Relaxed structures from a DFT study of interstitial Zn in HfZrO4 (P21)

They can include metastable forms and reference structures, such as a clean host or a free molecule. Learned potentials proposed many of the starting structures, and made any amorphous part.

A periodic cell (Hf16O64ZnZr16), relaxed in r2SCAN with forces of up to 0.18 eV/Å left:
97
Lattice="-0.0046 0 10.5321 10.0993 0 5.2652 -0.0023 10.1551 5.266" pbc="T T T"
O 2.046 0.628 1.966
Zr 0.984 2.514 2.523
Zr 3.897 0.046 2.839
O 2.492 3.788 3.546
O 0.206 6.307 3.823
O 0.159 1.245 3.908
O 5.441 1.197 3.964
O 0.056 3.783 4.111
O 2.875 0.698 4.622
O 7.981 0.698 4.592
Hf 3.893 2.481 5.051
Hf 1.279 4.984 5.342
O 7.248 3.273 5.931
O 2.222 3.207 5.987
O 2.226 8.399 5.976
O 4.852 1.279 6.453
O 9.845 1.278 6.501
O 4.865 6.382 6.479
O 4.875 3.829 6.643
O 2.136 0.681 7.21
O 7.206 0.676 7.2
O 2.172 5.746 7.157
O 7.197 5.773 7.185
Zr 1.17 2.53 7.73
Zr 6.239 2.552 7.689
Zr 1.209 7.603 7.703
Zr 6.242 7.634 7.752
Zr 3.889 5.109 8.034
Zr 8.889 5.08 8.076
O 7.929 3.208 8.593
O 2.888 3.257 8.598
O 2.887 8.297 8.619
O 7.969 8.302 8.61
O 5.233 1.283 9.06
O 0.214 6.333 9.124
O 5.241 6.351 9.142
O 0.208 1.268 9.153
O 0.227 3.797 9.348
O 5.281 3.825 9.291
O 0.206 8.87 9.331
O 5.247 8.869 9.336
O 2.869 0.721 9.816
O 7.909 0.725 9.822
O 2.868 5.785 9.823
O 7.889 5.809 9.825
Hf 3.922 2.512 10.192
Hf 8.87 2.521 10.411
Hf 3.869 7.62 10.351
Hf 8.976 7.585 10.361
Hf 1.182 0.011 10.724
Hf 1.193 5.08 10.705
Hf 6.218 5.099 10.71
Hf 1.166 10.137 10.714
Hf 6.262 10.135 10.71
O 7.211 3.296 11.241
O 7.292 8.32 11.229
O 2.211 8.375 11.237
O 2.254 3.168 11.329
O 4.94 1.263 11.621
O 9.95 6.306 11.687
O 9.898 1.259 11.751
O 4.878 6.387 11.753
O 9.93 3.786 11.944
O 4.808 3.855 11.935
O 4.894 8.894 11.917
O 9.917 8.862 11.921
O 2.203 5.872 12.383
O 7.25 0.705 12.453
O 7.226 5.783 12.455
Zn 3.542 2.599 12.871
Zr 6.242 2.513 13.018
Zr 1.197 7.632 13.001
Zr 6.27 7.648 12.978
Zr 8.948 5.082 13.311
Zr 3.87 10.149 13.283
Zr 8.917 10.122 13.329
Zr 3.864 5.315 13.416
O 7.954 3.236 13.867
O 2.944 8.309 13.852
O 7.966 8.302 13.886
O 5.303 6.425 14.451
O 5.177 3.861 14.566
O 0.232 8.866 14.6
O 5.278 8.933 14.572
O 7.931 5.786 15.1
O 2.875 6.01 15.146
Hf 8.922 2.534 15.606
Hf 8.949 7.592 15.632
Hf 3.92 7.723 15.673
Hf 6.223 5.094 15.962
Hf 6.27 10.127 15.952
O 7.266 8.329 16.5
O 9.921 6.333 16.989
O 9.911 3.817 17.194
O 4.899 8.921 17.217
O 9.923 8.874 17.198
Zr 8.938 10.147 18.618

A periodic cell (Hf16O64ZnZr16, charge -2), relaxed in r2SCAN with forces of up to 0.13 eV/Å left:
97
Lattice="-0.0046 0 10.5321 10.0993 0 5.2652 -0.0023 10.1551 5.266" pbc="T T T"
O 2.093 0.596 2.009
Zr 1.136 2.47 2.408
Zr 3.865 0.01 2.82
O 2.893 3.155 3.336
O 0.179 1.266 3.903
O 5.229 1.263 3.892
O 0.18 6.369 3.881
O 0.179 3.83 4.071
O 2.846 5.76 4.54
O 2.863 0.713 4.611
O 7.817 0.722 4.577
Hf 3.887 2.541 5.097
Hf 1.155 0.009 5.434
Hf 1.165 5.073 5.432
O 2.214 3.283 5.943
O 7.246 3.274 5.983
O 2.179 8.269 5.965
O 4.863 6.363 6.434
O 4.817 1.276 6.494
O 9.627 1.151 6.604
O 4.891 3.834 6.616
O 7.1 0.647 7.247
O 2.136 0.652 7.237
O 2.147 5.765 7.18
O 7.186 5.767 7.2
Zr 1.235 2.506 7.699
Zr 6.231 2.555 7.722
Zr 1.194 7.609 7.738
Zr 6.212 7.607 7.738
Zr 3.87 5.079 8.051
Zr 8.913 5.09 8.082
O 3.104 3.249 8.481
O 7.963 3.211 8.601
O 2.892 8.343 8.605
O 7.933 8.285 8.618
O 0.031 1.237 9.093
O 5.237 6.344 9.138
O 0.148 6.365 9.148
O 5.279 1.265 9.167
O 5.336 3.82 9.309
O 0.172 8.886 9.345
O 5.233 8.884 9.334
O 0.303 3.83 9.377
O 2.781 5.94 9.767
O 3.045 0.401 9.912
O 7.889 0.713 9.877
O 7.911 5.805 9.854
Zn 1.479 2.491 10.315
Hf 3.969 2.518 10.335
Hf 8.951 2.542 10.372
Hf 3.855 7.625 10.361
Hf 8.927 7.615 10.392
Hf 6.242 5.064 10.713
Hf 6.187 10.141 10.74
Hf 1.161 5.272 10.768
O 7.231 8.33 11.236
O 2.16 8.368 11.217
O 7.294 3.262 11.257
O 2.542 3.806 11.405
O 9.893 1.274 11.734
O 4.834 6.309 11.693
O 9.897 6.337 11.748
O 4.832 1.273 11.782
O 9.921 3.811 11.94
O 4.84 8.847 11.938
O 4.994 3.79 11.952
O 9.92 8.847 11.956
O 7.168 0.695 12.466
O 7.228 5.766 12.468
O 2.122 5.98 12.486
Zr 6.26 2.541 13.038
Zr 6.198 7.57 13.005
Zr 1.139 7.714 13.039
Zr 3.746 4.973 13.221
Zr 8.929 5.056 13.346
Zr 3.879 10.129 13.364
Zr 8.864 10.14 13.382
O 2.905 8.277 13.849
O 7.979 3.247 13.914
O 7.915 8.277 13.874
O 5.183 6.294 14.344
O 5.245 3.787 14.579
O 5.287 8.836 14.585
O 0.169 8.902 14.623
O 7.878 5.83 15.11
Hf 3.851 7.594 15.587
Hf 8.88 7.634 15.623
Hf 8.914 2.481 15.686
Hf 6.192 5.072 15.941
Hf 6.177 10.149 15.981
Hf 1.165 10.152 16.026
O 7.231 8.363 16.518
O 9.843 6.424 17.044
O 9.908 3.882 17.206
O 4.85 8.881 17.204
O 9.88 8.925 17.194
Zr 8.855 10.146 18.592

A periodic cell (Hf16O64ZnZr16, charge -1, atomic moments summing to 0.8 μB), relaxed in r2SCAN with forces of up to 0.14 eV/Å left:
97
Lattice="-0.0046 0 10.5321 10.0993 0 5.2652 -0.0023 10.1551 5.266" pbc="T T T"
O 2.102 0.596 2.004
Zr 1.157 2.452 2.426
O 2.891 3.169 3.332
O 0.18 1.259 3.88
O 5.227 1.258 3.895
O 0.182 6.361 3.878
O 0.193 3.818 4.059
O 2.843 5.774 4.535
O 2.857 0.723 4.598
O 7.82 0.735 4.57
Hf 3.885 2.535 5.099
Hf 1.16 5.079 5.423
O 2.225 3.299 5.96
O 7.253 3.267 5.974
O 2.19 8.305 5.971
O 4.853 6.345 6.447
O 4.819 1.274 6.498
O 9.646 1.155 6.581
O 4.877 3.811 6.659
O 7.106 0.646 7.24
O 2.132 0.664 7.202
O 2.15 5.769 7.176
O 7.189 5.753 7.201
Zr 1.175 2.501 7.635
Zr 6.245 2.543 7.717
Zr 1.196 7.616 7.735
Zr 6.206 7.592 7.744
Zr 3.862 0.007 8.104
Zr 3.844 5.065 8.071
Zr 8.924 5.081 8.068
Zr 3.864 10.151 8.089
O 2.987 3.212 8.633
O 7.969 3.21 8.588
O 2.887 8.346 8.617
O 7.926 8.281 8.621
O 0.043 1.227 9.069
O 5.227 6.33 9.137
O 0.154 6.369 9.149
O 5.289 1.274 9.18
O 5.328 3.819 9.325
O 0.165 8.881 9.336
O 5.234 8.876 9.337
O 0.283 3.834 9.361
O 7.921 5.795 9.842
O 2.788 5.935 9.766
O 2.967 0.582 9.878
O 7.893 0.707 9.865
Zn 1.51 2.515 10.287
Hf 8.942 2.538 10.353
Hf 4.082 2.552 10.394
Hf 3.857 7.623 10.367
Hf 8.922 7.611 10.389
Hf 6.264 5.08 10.724
Hf 1.156 10.148 10.688
Hf 6.186 10.136 10.736
Hf 1.14 0.009 10.763
Hf 1.166 5.274 10.758
O 7.285 3.252 11.245
O 7.227 8.33 11.237
O 2.159 8.355 11.22
O 2.583 3.786 11.361
O 9.882 1.261 11.708
O 4.836 6.309 11.702
O 9.9 6.338 11.747
O 4.851 1.26 11.785
O 9.901 3.815 11.915
O 4.829 8.858 11.944
O 5.017 3.786 11.972
O 9.91 8.844 11.955
O 7.175 0.69 12.465
O 7.23 5.78 12.464
O 2.129 5.961 12.484
Zr 6.187 7.588 13.007
Zr 1.146 7.706 13.043
Zr 6.283 2.527 13.061
Zr 3.766 4.989 13.238
Zr 8.93 5.077 13.342
Zr 8.863 10.133 13.369
O 7.984 3.254 13.905
O 2.882 8.327 13.879
O 7.902 8.28 13.884
O 5.187 6.303 14.352
O 5.242 3.786 14.601
O 0.16 8.896 14.625
O 5.253 8.856 14.597
O 7.879 5.816 15.108
Hf 3.848 7.588 15.603
Hf 8.884 7.626 15.625
Hf 8.911 2.48 15.666
Hf 6.193 5.069 15.955
Hf 6.201 10.128 15.984
O 7.229 8.348 16.52
O 9.843 6.404 17.042
O 9.96 3.849 17.189
O 4.85 8.872 17.208
O 9.883 8.91 17.193
Zr 8.858 10.124 18.587

A periodic cell (Hf16O64ZnZr16, charge +1, atomic moments summing to 0.8 μB), relaxed in r2SCAN with forces of up to 0.15 eV/Å left:
97
Lattice="-0.0046 0 10.5321 10.0993 0 5.2652 -0.0023 10.1551 5.266" pbc="T T T"
O 2.164 0.773 1.966
Zr 0.927 2.575 2.516
O 2.647 3.478 3.459
O 5.385 1.192 3.936
O 0.153 1.265 3.892
O 0.198 6.347 3.869
O 0.112 3.828 4.098
O 2.87 0.737 4.595
O 7.959 0.716 4.58
O 2.859 5.899 4.589
Hf 3.882 2.507 5.106
Hf 1.2 5.067 5.428
O 7.238 3.26 5.927
O 2.205 3.277 5.976
O 2.249 8.438 6.006
O 4.857 1.265 6.463
O 9.878 1.289 6.492
O 4.865 6.358 6.469
O 4.868 3.813 6.644
O 2.155 0.713 7.189
O 7.218 0.693 7.19
O 2.17 5.806 7.174
O 7.195 5.764 7.182
Zr 1.157 2.545 7.714
Zr 6.258 2.551 7.689
Zr 1.193 7.629 7.733
Zr 6.266 7.609 7.749
Zr 3.893 5.122 8.026
Zr 8.892 5.119 8.086
Zr 3.929 10.08 8.141
O 7.962 3.223 8.587
O 2.885 3.281 8.556
O 7.979 8.308 8.614
O 2.888 8.296 8.653
O 0.201 1.28 9.143
O 5.235 1.271 9.062
O 0.215 6.348 9.148
O 5.242 6.342 9.142
O 0.222 3.81 9.332
O 5.293 3.826 9.268
O 0.211 8.887 9.339
O 5.267 8.841 9.36
O 2.858 0.742 9.783
O 7.897 0.737 9.829
O 2.875 5.782 9.834
O 7.891 5.828 9.835
Hf 3.906 2.532 10.121
Hf 8.882 2.536 10.396
Hf 3.879 7.592 10.384
Hf 8.967 7.628 10.372
Hf 1.198 0.04 10.722
Hf 1.19 5.084 10.699
Hf 6.225 5.086 10.708
Hf 6.258 10.142 10.715
Hf 1.182 10.152 10.714
O 7.215 3.284 11.231
O 2.226 3.189 11.26
O 7.294 8.341 11.252
O 2.225 8.376 11.256
O 4.887 1.265 11.643
O 9.903 1.276 11.739
O 9.923 6.352 11.734
O 4.869 6.353 11.763
O 4.815 3.819 11.932
O 9.908 3.814 11.937
O 4.9 8.873 11.933
O 9.943 8.902 11.935
O 2.177 5.812 12.427
O 7.234 0.703 12.453
O 7.215 5.773 12.459
Zn 3.52 2.406 12.7
Zr 6.267 2.515 13.019
Zr 1.193 7.632 13.011
Zr 6.267 7.628 12.999
Zr 8.94 0 13.345
Zr 8.935 5.1 13.34
Zr 3.868 10.131 13.284
Zr 8.903 10.131 13.338
Zr 3.871 5.22 13.385
O 7.953 3.257 13.874
O 2.928 8.294 13.874
O 7.967 8.307 13.891
O 5.273 6.381 14.431
O 5.184 3.817 14.574
O 0.237 8.899 14.614
O 5.263 8.904 14.597
O 7.921 5.805 15.108
Hf 8.922 2.54 15.6
Hf 8.954 7.61 15.647
Hf 3.898 7.668 15.661
Hf 6.219 5.074 15.95
Hf 6.254 10.129 15.96
O 7.276 8.347 16.507
O 9.921 6.353 17.012
O 9.87 3.845 17.17
O 4.913 8.882 17.221
O 9.936 8.89 17.207
